[DD-RSH-CAM] cubic calcium difluoride, substitutional Ag impurity at the Ca site (remark: this charge state isn't settled): r_min(Ag–F), charge state q = +3 = 1.83 Å, off-centre displacement of the Ag atom at charge +3 = 0.00 Å, r_min(Ag–F), charge state q = +2 = 2.11 Å, off-centre displacement of the Ag atom at charge +2 = 0.00 Å, r_min(Ag–F), charge state q = +1 = 2.07 Å, off-centre displacement of the Ag atom at charge +1 = 0.00 Å